Simulation summary

InTl2NaCl6 (space group I4/m, no. 87) | r2SCAN+rVV10 | shortest In–Cl distance 2.50 Å | shortest Na–Cl distance 2.67 Å | shortest Tl–Cl distance 3.26 Å